crystal; symmetry; system; method; remark; formation energy [eV/atom]; lab value
RbDyCoTe3; Cmcm; -; DFT-PBE; -; -1.06; -
BiSbS3; -; two-dimensional crystal; PET-MAD-S 1.6 (machine-learned potential); -; -0.33; -
SrVP2; Cmce; -; vdW-DF-cx; -; -0.75; -
Sr4P3; I-43d; -; DFT-PBE; -; -1.03; -
rutile niobium dioxide; -; -; DFT-r2SCAN; -; -2.74; formation enthalpy -797 kJ/mol, or -2.75 eV/atom (rutile type)
CaCoNiSb2; I-4m2; -; MACE-MPA-0 (machine-learned potential); -; -0.37; -
LiAg2Cl6; P321; -; SevenNet-0 (machine-learned potential); -; -0.58; -
InScN2; R3m; -; WC; -; -1.04; -
Na2Tl3MnF9; Pmc2_1; -; PBE+U; -; -2.50; -
TiTa; Pm-3m; -; DFT-PBEsol; -; 0.11; -
InAl2GaAs3Sb; P1; P1 site ordering, fraction of unlike pairs = 58%; DFT (LDA); doubtful: it includes the strain energy of another functional's geometry; -0.30; -
TiTaC2; P4/mmm; -; SevenNet-l3i5 (machine-learned potential); -; -0.83; -
Ru2Cu5Al5; R3; -; PET-OMat-S (machine-learned potential); -; -0.20; -
W2S3Se; -; two-dimensional crystal; DFT-r2SCAN; -; -0.82; -
TaRuGe; P4/nmm; -; DFT-PBE; -; -0.14; -
HfZr3N4; C2/m; -; SevenNet-0 (machine-learned potential); -; -1.73; -
TaPt3Se8; P2/m; -; WC; doubtful: it includes the strain energy of another functional's geometry; -0.40; -
HfTiS4; Pc; -; DFT (LDA); -; -1.55; -
Hf5TaC4; P-3m1; -; DFT-r2SCAN; doubtful: it includes the strain energy of another functional's geometry; -0.81; -
WTiSSe3; P3m1; -; MACE-MPA-0 (machine-learned potential); doubtful: it includes the strain energy of another functional's geometry; -0.78; -
RbLaAsCl; R3m; -; PET-OMAD-S (machine-learned potential); -; -1.45; -
HfIrSi2; Pmn2_1; -; DFT-PBE; -; -0.65; -
AlB3N2As2; Pmm2; -; DFT-PBEsol; doubtful: it includes the strain energy of another functional's geometry; 0.09; -
Cd3Mg3P4; P-42m; -; DFT-PBE; -; -0.19; -